First-principles data

Pt$_{3}$Pd$_{7}$ (P-1), Ag substituting for Pd (Ag$_{\mathrm{Pd}}$) (site 1 of 4), 1 in 21
functional: r2SCAN meta-GGA
lattice constant a: 3.922 Å
lattice constant b: 5.536 Å
lattice constant c: 7.339 Å
mean distance from the doped site to its 12 nearest neighbours: 2.785 Å
change in volume per atom: 0.454 %

La2AgZn (Pm)
functional: DFT (PBEsol)
lattice constant a: 3.741 Å
lattice constant b: 4.678 Å
lattice constant c: 6.242 Å
density: 7.190 g/cm³
mean distance to the nearest neighbour: 2.986 Å
mean distance from La to its 7 nearest neighbours: 3.200 Å

open-framework Si (Si24), substitutional Ir atom (Ir$_{\mathrm{Si}}$) (site 3 of 3), 1 in 60
functional: r2SCAN meta-GGA
lattice constant a: 3.816 Å
lattice constant b: 10.70 Å
lattice constant c: 12.72 Å
mean distance from the doped site to its 4 nearest neighbours: 2.320 Å
change in volume per atom: -0.205 %

YFeCo$_{3}$B (P6/mmm)
functional: r2SCAN meta-GGA
lattice constant a: 5.039 Å
lattice constant c: 6.777 Å
measured: a = 5.066, c = 6.859 Å (CeCo4B type, 298 K)

La5Ir2O12 (C2/m)
functional: r2SCAN meta-GGA
lattice constant a: 12.87 Å
lattice constant b: 6.214 Å
lattice constant c: 7.653 Å

In$_{3}$Al$_{2}$N$_{4}$As (Cm)
functional: r2SCAN meta-GGA
lattice constant a: 6.098 Å
lattice constant b: 3.520 Å
lattice constant c: 14.72 Å

KNaGeO$_{3}$ (Pna2$_{1}$)
functional: r2SCAN meta-GGA
lattice constant a: 6.889 Å
lattice constant b: 10.64 Å
lattice constant c: 4.765 Å

WRhPtNi (I-4m2)
functional: r2SCAN meta-GGA
lattice constant a: 3.808 Å
lattice constant c: 7.556 Å